Simulation summary

| crystal | space group | case | observed | functional | remark | result |
|---|---|---|---|---|---|---|
| iron gallium selenide Fe₂Ga₂Se₅ | C2/m | - | - | HSE | - | computed direct band gap 1.33 eV |
| Cd1 Cu2 S2 Se2 Sn1 | Fmm2 | - | - | HSE | - | computed bandgap energy 0.9 eV |
| lanthanum iron chromium oxide La₂FeCrO₆ | P2₁/c | - | - | r2SCAN+U | - | G 91 GPa; modulus of elasticity 234 GPa |
| Ca10AlTi8NbSi10O50 | P-1 | - | - | r2SCAN+U | - | formation enthalpy -3.4 eV per atom |
| intermetallic Nb₂AuAl₃(20-21) | P6₃/mmc | - | - | RPBE | on (20−21), with the saddle 0.36 eV below the gas | dissociative adsorption barrier of gas-phase H₂ (RPBE) 0.00 eV |
| scandium antimonide Sc₄Sb₃ | I-43d | (100) face | - | r²SCAN | on the second side of (100), next to Sc | activation barrier Ea for NH₃(ads) dissociation calculated with the r2SCAN functional 0.76 eV; r2SCAN dissociative adsorption energy of NH₃ (adjacent fragments) -2.07 eV; transition-state (TS) energy for NH₃ splitting at the r2SCAN level -0.595 eV |
| zirconium tantalum antimonide ZrTaSb | I4/mmm | - | - | r²SCAN | - | surface energy γ of the lowest-energy face in its most stable termination 0.69 J m⁻²; work function of the most stable termination of the lowest-energy surface 4.21 eV |
| TiFeCo4Si2 | P4/mmm | (100) surface | - | r²SCAN | - | surface formation energy 2.4 J m⁻² |
| Al1 O3 Si1 | P-31m | - | - | r²SCAN | - | G 97 GPa; modulus of elasticity 244 GPa |
| ZnScMo3O8 | Cc | - | - | r2SCAN+U | - | formation enthalpy -2.3 eV per atom |
| MnAs2O6 | P-31m | (10-11) surface | - | r2SCAN+rVV10 | about 1.6 eV less on a face of like energy | semi-local DFT electron affinity (EA) 4.67 eV; ionisation potential from a semi-local functional 6.60 eV |
| As1 In2 Te1(110) | P4/mmm | - | - | r²SCAN | - | surface formation energy 0.2 J m⁻² |
| 24R-SiC | - | substitutional Fe on the Si site (Fe_{Si}) | - | the study of a defect (r2SCAN, against HSE06's band edges) | - | defect formation energy at mid-gap under the most favorable growth conditions 3.39 eV |
| ruthenium technetium oxide Ru₁₁TcO₄₈ | P1 | - | - | r2SCAN+rVV10 | - | G 11 GPa; modulus of elasticity 28 GPa |
| As16 Be8 Ge1 Sn7 | I-4 | - | - | r2SCANh | - | atomic volume 22 Å³/atom |
| Ag1 Cu1 Sn1 Te4 Zn1 | I-4 | neutral Zn vacancy (V_{Zn}) | - | r2SCAN+rVV10 | - | net magnetic moment of the vacancy supercell relative to the pristine supercell 0.00 μ_B |
| CeHf2N4 | Cmcm | - | - | r2SCAN+rVV10 | - | ρ_calc 10.27 g cm⁻³; energy above the convex hull of competing phases 2 meV atom⁻¹; cohesive energy per atom 7.17 eV per atom; DOS at the Fermi level 0.02 per eV per atom |
| Ca2CuZn2P3 | P63/mmc | neutral Zn vacancy | - | r²SCAN | - | net magnetic moment of the vacancy supercell relative to the pristine supercell 0.00 μ_B |
| lead hafnium zirconium oxide Pb₂HfZrO₆ | Cm | - | - | HSE | - | computed direct band gap 3.69 eV |
| TiVB2 | Amm2 | - | - | r²SCAN | - | formation enthalpy -0.9 eV per atom |
| iron aluminum silicide Fe₂Al₃Si | Fd-3m | - | - | r²SCAN | - | B0 135 GPa |
| hafnium aluminum carbide Hf₃AlC | Cmcm | neutral Al vacancy (V_{Al}), Al-rich conditions | - | r²SCAN | - | defect formation energy 3.1 eV |
| intermetallic Ca₂Ir(110) | Fm-3m | - | - | r²SCAN | - | surface formation energy 0.8 J m⁻² |
| CrB-type NiB | - | - | density 7.13 g/cm³ (CrB type) | r2SCAN+rVV10 | - | ρ_calc 7.35 g cm⁻³; energy above the convex hull of competing phases 1 meV atom⁻¹; cohesive energy per atom 5.86 eV per atom; DOS at the Fermi level 0.26 per eV per atom |
| Ca3 Cl1 H5 | Cmcm | - | - | the study of doping limits (r2SCAN, against HSE06's band edges) | - | n-type dopability limit below the conduction-band minimum (CBM) -0.06 eV; p-type dopability limit above the valence band edge 1.81 eV |
| intermetallic HfZn₃ | Pm-3m | - | - | r²SCAN | - | B0 113 GPa |
| silver magnesium aluminum telluride AgMg₂AlTe₄ | I-42m | interstitial Co atom (Coᵢ) | - | the study of a defect (r2SCAN+rVV10, against HSE06's band edges) | - | defect formation energy at mid-gap under the most favorable growth conditions 2.10 eV; midgap interstitial formation energy E_form relative to the elemental phase 2.07 eV |
| W5N6 | P63/mcm | (11-24) surface | - | r²SCAN | - | work function Φ 4.2 eV |
| intermetallic ScPdZn(011) | Cmcm | - | - | r²SCAN | - | work function Φ 3.6 eV |
| H1 Hf1 N2 Zr2 | P-3m1 | - | - | r2SCAN+rVV10 | the magnetic order is undecided | maximum local magnetic moment 0.04 μ_B; net magnetization 0.04 T; magnitude of the spin polarization at the Fermi level 16 % |
| CoGa2O4 | Fd-3m | elements: metals | - | r2SCANh | - | lowest formation energy of an AB + BA antisite defect pair 0.34 eV |
| Sc2ZrN | Immm | - | - | r²SCAN | - | crystal elongation from the Wulff construction 1.06; flatness of the Wulff construction 1.143; dominant facet family's share of the equilibrium crystal shape (ECS) area 32 %; mean specific surface energy of the Wulff polyhedron 1.51 J m⁻²; ΔEf (5 nm particle) -0.773 eV per atom; sphericity Ψ of the equilibrium particle shape 0.91 |